Computed values

CaBa2SeO6 (#225) by r2SCAN => shear elastic modulus 75 GPa, Young's modulus 187 GPa
orthorhombic Mo3Cr2O12 by r2SCAN+U => heat of formation -2.1 eV/atom
GaInAsP (#160) by r2SCAN => volume per atom 24 Å³/atom
Sr2O(CN2) (C2/c) by diffusion Monte Carlo on cohesion (with LDA's fixed nodes, against r2SCAN) => DMC correction to the cohesive energy -0.08 eV/atom
BiRu2O6 (P-31m), (0001) surface by r2SCAN (remark: may be polar) => γ_surf 0.9 J/m²
Zr3Si2 (#127) by the RPA on formation and cohesion (on r2SCAN's orbitals) (remark: from hcp Zr) => formation energy from exact exchange plus RPA correlation (EXX+RPA) -0.886 eV/atom [observed: formation enthalpy = -92 kcal/mol (tetragonal)]
TiMgN2 (#166) by HSE06 => theoretical bandgap energy 1.3 eV
LiAlGeS4 (I-4) by r2SCAN => volume per atom 22 Å³/atom
CoBaSiO4 (#173) by r2SCAN+U+rVV10 (remark: the magnetic order is undecided) => net spin moment 0.0 μB per atom
rock-salt SrTe by derived from AFQMC on cohesion (with the RPA's size correction) => correlation contribution to E_coh 1.13 eV/atom
Sb16Se21S3 (#2) by r2SCAN+rVV10 => ρ 5.58 g/cc, energy above the lowest-energy combination of other phases 2 meV atom⁻¹, cohesive energy E_c 3.06 eV/atom
InPd4Si (#26) by r2SCAN => heat of formation -0.6 eV/atom